Computed values

| formula | system | method | result |
|---|---|---|---|
| protonolysis reaction Al(CH$_{3}$)$_{2}$Cl(g) + HI(g) → Al(CH$_{3}$)ClI(g) + CH$_{4}$(g) | - | ωB97X-D3(BJ) | interatomic distance R(Al-I) of the newly created bond in the first product 2.44 angstrom; MBO(Al–I) for the new bond in the first product 1.22; Hirshfeld partial charge on the Al atom of the first product 0.50 e; H-C distance (new bond, second product) 1.10 angstrom; H-C Mayer BO (bond formed, product 2) 1.00 |
| gaseous AlI3⁻ | doublet, anion of: aluminium triiodide | ωB97X-D3(BJ) | distance from central Al to ligand I 2.567 angstrom; smallest angle between two Al–I bonds at the same Al atom 107 deg; largest angle subtended at Al by two I atoms 108 deg |